DFT (PBEsol) gives Ba₂Mg₄NiPt (Pm, monoclinic) a Ni-site bond length averaged over the 9 nearest neighbours of 2.922 Å. DFT (PBEsol) gives CrNi2Te4 (C2/m) a Ni-site bond length averaged over the 9 nearest neighbours of 2.864 Å. DFT (r2SCAN) predicts that Ni₄In₂SnSb (Pm, monoclinic) has a Ni-site bond length averaged over the 9 nearest neighbours of 2.676 Å.